crystal & case & functional & remark & result \\
\hline
CO-covered Mo(111) & surface cell area 1.2 nm² & r2SCAN+rVV10//rev-vdW-DF2 & the surface itself rearranges; at best metastable in rev-vdW-DF2; lies above a mixture of thinner and denser layers in rev-vdW-DF2 & adsorption energy per adsorbate averaged over the adlayer, 18.3 per square nanometre, negative if bound -1.16 eV \\
CH$_{3}$ adlayer on the Ru/Si-terminated RuSi(110) surface (CsCl structure) & surface cell area 0.97 nm² & RPBE//rev-vdW-DF2 & not checked against measurements & adsorption energy per adsorbate averaged over the adlayer, 1.0 per square nanometre, negative if bound -1.34 eV; adsorption energy per adsorbate averaged over the adlayer, 4.1 per square nanometre, negative if bound -1.35 eV; adsorption energy per adsorbate averaged over the adlayer, 6.2 per square nanometre, negative if bound -1.24 eV; adsorption energy per adsorbate averaged over the adlayer, 7.2 per square nanometre, negative if bound -1.23 eV; adsorption energy per adsorbate averaged over the adlayer, 8.2 per square nanometre, negative if bound -1.15 eV; adsorption energy per adsorbate averaged over the adlayer, 9.3 per square nanometre, negative if bound -1.02 eV \\
an adlayer of PF3 on Co/Si-terminated CoSi2(110) & 1.21 nm² cell & r2SCAN+rVV10//rev-vdW-DF2 & not checked against measurements; at best metastable in rev-vdW-DF2; a forced packing, past saturation & adsorption energy per adsorbate averaged over the adlayer, 6.6 per square nanometre, negative if bound -1.14 eV \\
CH$_{2}$CHCHCH$_{2}$-covered Ru(10$\bar{1}$5) & surface cell area 1.35 nm² & r2SCAN+rVV10//rev-vdW-DF2 & at best metastable in rev-vdW-DF2; a forced packing, past saturation & adsorption energy per adsorbate averaged over the adlayer, 5.2 per square nanometre, negative if bound -1.51 eV \\